DFT results

K3F2Cl (space group Immm) by DFT (PBEsol) → maximum phonon frequency at Γ (simulation cell) 238.3 cm⁻¹
Mg3CdS4 (space group P-43m) by DFT (PBEsol) → maximum phonon frequency at Γ (simulation cell) 338.2 cm⁻¹
SrCaSn2S4 (space group P2/m) by DFT (PBEsol) → maximum phonon frequency at Γ (simulation cell) 248.2 cm⁻¹, hole eff. mass (directional harmonic avg.) 0.305 m0
Ga2InNAs2 (space group Imm2) by PET-OMAD-S (machine-learned potential) → maximum phonon frequency at Γ (simulation cell) 576.5 cm⁻¹
Mg6SeO5 (space group P31m) by DFT (PBEsol) → maximum phonon frequency at Γ (simulation cell) 591.6 cm⁻¹, ΔE_mix vs. P63mc MgSe and P63mc MgO 59.25 meV per atom
Ba4CoCuO6 (space group C2/m) by PET-OMat-S (machine-learned potential) → maximum phonon frequency at Γ (simulation cell) 563.1 cm⁻¹
YInS3 (space group Cm) by PET-OMat-S+D3(BJ) (machine-learned potential) → maximum phonon frequency at Γ (simulation cell) 368.0 cm⁻¹
Ge2IBr3 (space group P-3m1) by r2SCAN+rVV10 → maximum phonon frequency at Γ (simulation cell) 191.5 cm⁻¹, ΔE_mix vs. P-3m1 GeI2 and P-3m1 GeBr2 5.444 meV per atom
Se2I2BrCl (space group P1) by HSE06+D3(BJ) → maximum phonon frequency at Γ (simulation cell) 373.7 cm⁻¹, ΔE_mix vs. P1 SeICl and P1 SeIBr -0.991 meV per atom
SrMgCdAs2O8 (space group R3) by SevenNet-l3i5 (machine-learned potential) → maximum phonon frequency at Γ (simulation cell) 862.0 cm⁻¹
Sr2TeBrCl (space group P3m1) by HSE06+D3(BJ) → maximum phonon frequency at Γ (simulation cell) 184.0 cm⁻¹, ΔE_mix vs. P-3m1 Sr2TeBr2 and P-3m1 Sr2TeCl2 5.685 meV per atom
SbS2 (space group C2/m) by r2SCAN+D3(BJ) → maximum phonon frequency at Γ (simulation cell) 478.0 cm⁻¹
TiSnO4 (space group Cmmm) by r2SCAN meta-GGA → maximum phonon frequency at Γ (simulation cell) 785.3 cm⁻¹
Lu2ScInGaN5 (space group Imm2) by r2SCAN meta-GGA → maximum phonon frequency at Γ (simulation cell) 641.6 cm⁻¹
Cs2Ca2Br5Cl (space group Amm2) by r2SCAN meta-GGA → maximum phonon frequency at Γ (simulation cell) 253.3 cm⁻¹, ΔE_mix vs. P4/mbm CsCaCl3 and P4/mbm CsCaBr3 0.278 meV per atom
SnZrI6 (space group R-3) by DFT (PBEsol) → maximum phonon frequency at Γ (simulation cell) 161.0 cm⁻¹